Calculated properties

thermal atomic layer deposition of Ru on Ru(10-11) from Ru(Me-amd)2(CO)2 and Al(CH3)3, with the metal precursor dosed first, doses: 10 Pa for 2 s then 100 Pa for 10 s, with 5 s purges, Me-amd: N,N'-dimethylacetamidinate
functional: a mean-field microkinetic model on RPBE//rev-vdW-DF2 (worse than guessing on published processes)
remark: this model missed its lab check; the precursor already loosens a ligand as it lands; the model has no sink for the precursor's carbon, so any that stays limits growth; no growth of Ru, with solid C favoured; that may be false, as this functional puts deposition too far uphill
net Ru deposition per ALD cycle at 100 °C: 0.00 atoms/nm²
net Ru deposition per ALD cycle at 200 °C: 0.00 atoms/nm²
net Ru deposition per ALD cycle at 300 °C: 0.00 atoms/nm²
net Ru deposition per ALD cycle at 400 °C: 0.00 atoms/nm²